Simulation summary

Cd3ZnS2Se2 (Pm) ((001) plane strained biaxially by -1.2%) was studied in PBEsol, where its V/N equals 24.6 Å³/atom.

Al3SbPAs (P3m1) was studied in PBE, where its V/N equals 24.7 Å³/atom.

Within PET-OMat-S (machine-learned potential), MoCr2Pb6 (C222) (remark: not the ground state) is found to have a wavenumber of the lowest-lying optical phonon at the Brillouin zone centre (negative if imaginary) of -42.70 cm^-1.

Within PBE+D2, In2SeS (P-3m1) is found to have a harmonic average of the effective mass of holes over crystal directions of 0.184 mₑ.

Within PBE, In2PAs (I-42d) (ε_[001] = +0.5%, uniaxial) is found to have a unit cell dimension a of 6.061 angstrom, a cell length c of 12.19 angstrom, a mass per unit volume of 4.977 g/cc, a mean NN distance of 2.610 angstrom, a shortest As–neighbor distance in the first coordination shell of 2.671 angstrom and a maximum distance from As to its first-shell neighbors of 2.671 angstrom.

Within PBE, FePt2Ni9 intermetallic (P4/mmm) is found to have a unit cell dimension a of 3.622 angstrom, a cell length c of 10.84 angstrom, a mass per unit volume of 11.38 g/cc, a mean NN distance of 2.526 angstrom, a shortest Ni–neighbor distance in the first coordination shell of 2.490 angstrom and a maximum distance from Ni to its first-shell neighbors of 2.612 angstrom.

Hf2GeO6 (Immm) was studied in MACE-MPA-0 (machine-learned potential), where its V/N equals 10.3 Å³/atom.

ScTaFe2 intermetallic (Fm-3m) was studied in PBEsol, where its E_f equals -0.24 eV per atom.

Within LDA, ScGe2SbTe5 (P3m1) ((0001) plane strained biaxially by -0.75%) is found to have a harmonic average of the effective mass of holes over crystal directions of 0.125 mₑ.

Pd4SiGe3 (Pm) was studied in PBE (remark: doubtful: it includes the strain energy of another functional's geometry), where its E_f equals -0.45 eV per atom.

lead iron tantalum oxide (Pb4FeTaO8) (Cmmm) was studied in PBEsol, where its E_f equals -1.52 eV per atom.

Within PBE, a 2D slab of tungsten vanadium selenide (WVSe4) (keeping the WMoSe4 lattice) is found to have a mean density of states in a window of roughly ±0.2 eV centred on EF of 0.426 states/eV per atom, a degree of spin polarisation around EF of -17.13 % and a maximum spin magnetic moment on a single atom of 0.619 μB.

YInN2 (R-3m) (on the lattice of ScInN2) was studied in LDA, where its calculated smallest valence-to-conduction band gap at the same k-point equals 2.740 eV.

cadmium sulfide (P63mc) (at a pressure of 1.5 GPa) was studied in PBE, where its calculated bandgap equals 1.09 eV. Measurements on CdS (sphalerite, F-43m) at ambient pressure find a band gap of 2.42 eV (298 K).

Within PBE, PbNdZnTaO6 (F-43m) is found to have a V/N of 13.1 Å³/atom.

CoPt2Ni2Si4 (P3m1) was studied in r2SCAN, where its mean density of states in a window of roughly ±0.2 eV centred on EF equals 0.455 states/eV per atom.

vanadium indium carbide (V2InC) (P63/mmc) (ε_[1-100] = -1.5%, uniaxial) was studied in PBE, where its V/N equals 13.4 Å³/atom.

cobalt zinc telluride (CoZnTe2) (P-3m1) (ε_[11-20] = -1.5%, uniaxial) was studied in PET-OMat-S (machine-learned potential), where its V/N equals 20.5 Å³/atom.

Within PBE, VWO5 (I4mm) is found to have a mass per unit volume of 4.418 g/cc, a mean NN distance of 1.830 angstrom, a unit cell dimension a of 5.130 angstrom, a cell length c of 8.993 angstrom and a ⟨d⟩ from the V site to its 5 NNs of 1.836 angstrom.

Within WC, ScAl3N4 (P3m1) (remark: doubtful: it includes the strain energy of another functional's geometry) is found to have an E_f of -1.53 eV per atom.

Ni2CuSn intermetallic (P3m1) was studied in LDA (remark: doubtful: it includes the strain energy of another functional's geometry), where its E_f equals -0.12 eV per atom.

Within PBEsol, MnNiB2P2 (Pm) ((010) plane strained biaxially by +1.2%) is found to have a maximum distance from P to its first-shell neighbors of 2.426 angstrom and a (010) out-of-plane strain of -1.130 %.

Within r²SCAN+D3(BJ), NbMo2S3Se3 (P3m1) ((0001) plane strained biaxially by +2.25%, remaining dimensions unchanged) is found to have a mean density of states in a window of roughly ±0.2 eV centred on EF of 0.295 states/eV per atom, an energy relative to the unstrained structure of 14.39 meV/atom and a ⟨σ∥⟩ (tension positive) of 5.291 GPa.

magnesium silicon arsenide (R-3m) ((0001) plane strained biaxially by +2%) was studied in MACE-MPA-0 (machine-learned potential) (remark: without LO-TO splitting), where its highest optical phonon frequency at Γ equals 278 cm^-1.